Simulation summary

CsNaF3 (Pm-3m, No. 221)
functional: DFT (PBE)
remark: doubtful
density of electronic states g(E) within roughly 0.4 eV on either side of the Fermi level: 1.172 states/eV per atom

BiSbSeSTe, sheet
functional: SevenNet-l3i5+D3(BJ) (machine-learned potential)
remark: doubtful: the cell and its end members may not have kept one structure
enthalpy of mixing from the two-dimensional end members BiSbSe2Te and BiSbS2Te of the same structure type: 0.101 meV/atom